Simulation summary

## Zr2Rh2In [No. 127]
PET-OMat-S (machine-learned potential) results
remark: without LO-TO splitting
highest zone-center phonon frequency: 214 cm-1

## Sr2FeO3F [I4mm]
DFT (PBEsol) results
calculated widest gap near the Fermi level: 1.001 eV
calculated gap between filled and empty levels: 1.001 eV

## L12 TaRh3 [No. 221], chromium substituting for rhodium (CrRh), 1 in every 24 substituted
PBEsol+DMFT results
largest lasting moment of a d shell in the paramagnet: 2.955 μB
largest instantaneous moment of a d shell: 3.317 μB

## KAu2AsSe4 [No. 23]
HSE06 hybrid DFT results
calculated band gap: 1.26 eV

## VSn2Se6 [No. 162], freestanding sheet, 1-layer slab
r2SCAN+D3(BJ) results
mean distance to the nearest neighbour: 2.555 Å
height between the outermost atoms: 3.025 Å
lattice constant a: 6.504 Å

## Ga2AlAsSb2 [No. 3], germanium substituting for antimony (GeSb) (site 3 of 3), 1 in every 8 substituted
DFT (PBEsol) results
substitution energy: 0.45 eV

## MnCo4Ga3 [No. 166], iron substituting for cobalt (FeCo) (8-fold site), 1 in every 16 substituted
DFT (PBEsol) results
net spin moment of the cell: 17.15 μB
largest spin moment on one atom: 2.894 μB

## WPdNi2Ge2 [No. 99], neutral palladium-on-nickel antisite defect (PdNi), 24-atom host supercell
HSE06 hybrid DFT results
density of states within about 0.4 eV of the Fermi level: 0.472 states/eV per atom

## LaPtSi2 [No. 63]
DFT-LDA results
density of states within about 0.4 eV of the Fermi level: 0.380 states/eV per atom

## C15 TiCr2
vdW-DF-cx results
density of states within about 0.4 eV of the Fermi level: 0.663 states/eV per atom

## Hf3GaN2 [No. 194], phosphorus substituting for nitrogen (PN), 1 in every 16 substituted
PET-OMat-S (machine-learned potential) results
substitution energy: 2.97 eV

## Co4Pd2Ni [R3m], (11-20) surface, 6.4 Å film
DFT (PBEsol) results
net magnetic moment: 1.23 μB/atom

## Mg2Ga(10-10) slab [No. 155], t_film = 9.2 Å
HSE12 results
remark: doubtful: it includes the strain energy of another functional's geometry
surface energy: 0.70 J/m2

## Sc5Pd2As [No. 69]
r2SCAN+SOC results
density of states within about 0.4 eV of the Fermi level: 0.815 states/eV per atom

## rhombohedral perovskite LaCuO3, antimony substituting for copper (SbCu), 1 in every 8 substituted
DFT-LDA results
remark: doubtful: it includes the strain energy of another functional's geometry
substitution energy: -2.87 eV

## MgAgInS3 [Cm]
SCAN results
remark: doubtful: it includes the strain energy of another functional's geometry
formation energy: -0.91 eV/atom